Calculated properties

Within DFT (LDA), SbNbSe4 (C2/m) is found to have a computed E_gap of 0.0 eV. Within DFT (r2SCAN), a neutral Te-on-Os antisite defect in RuOsTe4 (P2/m) (supercell size: 24 atoms, reference: pure elements) is found to have an energy of formation of 4.4 eV. a HfAu5Zn4(110) slab (P4/mmm) (film 4.4 angstroms in thickness) was studied in hybrid DFT (HSE06), where its DOS near EF (about ±0.2 eV) equals 0.418 states/eV per atom. Within hybrid DFT (HSE06), a V3CrAl2C2(11-20) slab (P3m1) (film 7.2 angstroms in thickness) is found to have a computed E_gap of 0.0 eV. Within hybrid DFT (HSE06), an Y5PdIn4(110) slab (P4/mmm) (film 9.9 angstroms in thickness) is found to have a DOS near EF (about ±0.2 eV) of 0.546 states/eV per atom. a Rb2PdH2(001) slab (I4/mmm) (film 12.7 angstroms in thickness) was studied in DFT (r2SCAN), where its electron affinity χ equals 0.4 eV. a Ca2Zn2SiGe(11-20) slab (P-6m2) (film 8.4 angstroms in thickness) was studied in r2SCAN+D3(BJ), where its specific surface energy equals 1.4 J/m^2. Within hybrid DFT (HSE06), neutral interstitial N in VPdNi4 (F-43m) (supercell size: 24 atoms, reference: pure elements) (remark: doubtful: it includes the strain energy of another functional's geometry) is found to have an energy of formation of 0.6 eV. Within DFT-PBEsol, a slab cut parallel to the (100) plane of In8Se (about 11 Å thick, with gallium in place of the outermost indium) is found to have an average distance from each atom to its closest neighbor of 3.003 Å, a thickness between the outermost atoms of 8.719 Å and a nearest-neighbour distance from a substitution site to the rest of the slab of 2.785 Å. The (100) surface of Ag2Al (C2/c) (7.1 Å film) was studied in BEEF-vdW (remark: doubtful), where its work function equals 4.5 eV. A neutral missing S atom in SrCaSSe (R3m) (supercell size: 28 atoms, reference: pure elements) was studied in mBEEF (remark: doubtful: it includes the strain energy of another functional's geometry), where its energy of formation equals 5.3 eV. SrNiIn (Pnma) was studied in SOGGA, where its DOS near EF (about ±0.4 eV) equals 0.671 states/eV per atom. A (001) film of Ca3Mg2In2 (about 10 Å thick (on the ordered crystal's own axes), with Li for the outermost Ca) was studied in DFT (LDA), where its DOS near EF (about ±0.2 eV) equals 0.673 states/eV per atom. Na2H6PtO6 (P-3) was studied in HISS+SOC, where its computed E_gap equals 5.6 eV. Within AM05, a Pt-for-Si substitution (site 4 of 5) in 15R-SiC (R3m) (1 of 35 replaced) (remark: doubtful: it includes the strain energy of another functional's geometry) is found to have a ΔE_sub of 5.2 eV. Within DFT (r2SCAN), a Hf-for-Y substitution in Y2IrNi (Fm-3m) (1 of 16 replaced) is found to have a lattice parameter a of 6.772 Å, a mean distance between the dopant and its 8 nearest neighbours of 2.761 Å and an atomic volume change ΔΩ/Ω0 of -0.870 %.